First-principles data

Formula, Case, Functional, Remark, Result
amorphous InGaZnO₄, "Ga atom (bonded to 4 O; 3.71 Å from the defect) at an O vacancy (charge +2; the missing O was bonded to 1 In, 1 Ga and 1 Zn; nearest metals Ga at 2.1 Å, Zn at 2.1 Å, In at 2.5 Å, Ga at 3.0 Å and Zn at 3.4 Å)", LAK on r²SCAN geometries, such values missed their lab check; a learned potential made the glass, ⁷¹Ga quadrupole coupling constant (C_Q) 17.5 MHz
free-standing (101) slab of tetragonal (P42/nmc) ZrO₂ with 3 cation layers, "indexed with a = 3.6 Å, b = 3.6 Å, c = 5.2 Å, coverage of 4 H₂O per 45 Å² on each surface", HSE06 on r²SCAN+rVV10 geometries, not checked against measurements; sensitive to the arrangement of H; the k-mesh can miss a band edge, E_vac − E_CBM(bulk) averaged over both faces 0.92 eV
α-cristobalite SiO₂(101) surface with 4.9 single silanol groups per nm², "band of the bend of OH bonded to Si (the higher in wavenumber of 2 such; one mode per cell) at the reacting site before the step O-SiH2I* + H2O → O-SiH2(OH)* + HI (earlier: SiH2I2 binds at O-H and loses I as HI), supercell cross-section 1.6 nm²", rev-vdW-DF2, such values missed their lab check in r2SCAN+rVV10, harmonic wavenumber 901 cm⁻¹
free-standing (001) slab of tetragonal (P42/nmc) HfO₂ with 6 cation layers, "O exchanged for NH on both surfaces at 2 per 25 Å² each, indexed to lattice parameters 3.6, 3.6 and 5.2 Å", LDA on r²SCAN+rVV10 geometries, not checked against measurements; it may have no barrier to the lower form; only metastable, "surface energy (mean of both faces, relative to the crystal and free NH3 and H2O at 0 K) 3.01 J m⁻²; relative energy ΔE with the bulk m-phase (P21/c) and isolated NH₃ and H₂O at 0 K as reference states 909.9 meV per cation; substitution energy relative to the clean slab, per O replaced by NH, with NH₃ as reactant and H₂O as by-product (negative if exothermic) 0.999 eV"
"BCl₃/Cu(100), clean surface", "coverage 0.99 × 10¹⁴ cm⁻², molecular state", r²SCAN+rVV10, -, "substrate deformation energy E_def,sub 0.08 eV; deformation energy of the adsorbate 1.75 eV; interaction energy between the distorted adsorbate and distorted surface -2.87 eV; nonlocal dispersion contribution to the adsorption energy -0.47 eV; adsorption-induced change in zero-point energy -0.02 eV; harmonic wavenumber of the highest-frequency adsorbate mode 669 cm⁻¹"
originally bare rutile-type TiO₂(110) slab with 0.9 O nm⁻² removed and 2 Cl added in place of each, 1.15 nm^2 surface supercell, RPBE//r²SCAN+rVV10, "a rebuilt layer, which a real surface needn't reach; sensitive to the slab's thickness", "change in the vacuum level from the unmodified surface, with potentials aligned deep in the slab 0.43 eV"
Si at the Σ11 (113)[1-10] symmetric tilt grain boundary in fcc Rh, one solute atom per 0.84 nm², r²SCAN, this method missed its lab check, "ΔE_seg for the most stable segregation site, bulk Rh substitutional reference (negative = attractive) -0.30 eV"
bare Ru(0001), "reaction Ru(tmm)(CO)3 → C7H5O3Ru* + H* (by C-H scission; Ru(tmm)(CO)3 = tricarbonyl(trimethylenemethane)ruthenium), 1.01 nm² cell, gas at 10 Pa", transition-state theory on optB88-vdW//r²SCAN+rVV10, r2SCAN+rVV10 missed its lab check on sticking probabilities; with estimated vibrations, log10 of the reverse rate constant in s⁻¹ at 250 °C 7.2; log10 of the reaction probability per impingement at T = 250 °C 0.0